DFT results

Sr₂PtZn (R3m, no. 160) by PET-OMAD-S (machine-learned potential) -> min. optical phonon freq. at Γ (imag. as negative) 80.40 1/cm
BaAuSi₂Ge (I4mm, no. 107) by r²SCAN -> intrinsic resistivity at 300 K 21 micro-ohm cm
MgSnS2 (P3m1) by HSE -> computed min. direct gap 2.189 eV
LaCuAl₂Ga (I4mm, no. 107), +3% biaxial strain in the (001) plane, other dimensions held by GGA-PBEsol -> min. optical phonon freq. at Γ (imag. as negative) 96.09 1/cm
Li₆S₂Se (I4/mmm, no. 139) by PET-OMat-S (machine-learned potential) (remark: without LO-TO splitting) -> top zone-centre optical mode 467 1/cm
HfIrCu (Cmcm, no. 63), +1.6% biaxial strain in the (010) plane, other dimensions held by HSE -> computed E_g 0.0 eV
WNi2 (Immm) by GGA-PBEsol -> bulk modulus K 278 GPa
LaLuSe₃ (Pnma, no. 62) by GGA-PBEsol -> transverse sound velocity v_t of the polycrystalline aggregate 1.996 km s⁻¹, Debye temperature from elastic constants 223.1 K
RuPdZn₂ (Fm3̄m, no. 225) by HISS -> bulk modulus K 181 GPa
Ga₃B₂Sb₅ (Imm2, no. 44) by BLYP (remark: doubtful: the gap is so narrow that the bands may be crossed or inverted) -> computed E_g 0.1 eV
triclinic CuWO4 (P-1) by HISS (remark: not the ground state) -> magnetic moment per atom 0.2 μB per atom
MgV2O6 (C2/m), -2.4% biaxial strain in the (010) plane by HSE -> computed E_g 4.4 eV
Ba2MgO2Cl2 (C2/m) by GGA-PBEsol -> volume 22 Å3/atom
SrPdAl3 (I4mm), +3.38% shear strain between [001] and [110] by HSE -> density of states within about 0.2 eV of the Fermi energy 0.354 states/eV per atom, energy relative to the unstrained structure 2.149 meV atom⁻¹, shear stress 1.185 GPa
Sc₂HfRh₂ (P3̄m1, no. 164) by MACE-MPA-0 (machine-learned potential) -> Voigt–Reuss–Hill shear modulus 39.82 GPa, VRH Young's modulus 107.0 GPa, c11 167.0 GPa, c12 88.93 GPa, c13 92.84 GPa, c33 147.1 GPa
CuNiH3 (Pm-3m) by DFT-LDA -> volume 6 Å3/atom
In₃Ga₃As₂Sb₄ (Pmm2, no. 25) by TPSS (remark: doubtful: it includes the strain energy of another functional's geometry) -> formation energy -0.1 eV/atom
GaAl₆BN₈ (F4̄3m, no. 216) by r²SCAN -> unit-cell edge length a 8.610 Å, density ρ 3.689 g cm⁻³, avg. NN distance r_NN 1.807 Å, shortest Ga–neighbor distance in the first coordination shell 1.903 Å, maximum first-shell bond length around gallium 1.903 Å
Sc₂CuAl₃ (Cm, no. 8) by r2SCAN+SOC -> formation energy -0.5 eV/atom
Sr₃InO (Pm3̄m, no. 221), -2% biaxial strain in the (001) plane by AM05 -> density of states within about 0.2 eV of the Fermi energy 0.895 states/eV per atom, mean biaxial stress (tension positive) -1.043 GPa
InGa₄NAs₄ (R3m, no. 160) by DFT-LDA -> computed E_g 0.0 eV
Zr2Fe2Al (C2/m) by WC -> density of states within about 0.4 eV of the Fermi energy 0.924 states/eV per atom
HgCuSe₂ (P3m1, no. 156) by r²SCAN -> volume 24 Å3/atom
ScZrSi2Bi2 (P4mm) by SG4 -> density of states within about 0.2 eV of the Fermi energy 0.455 states/eV per atom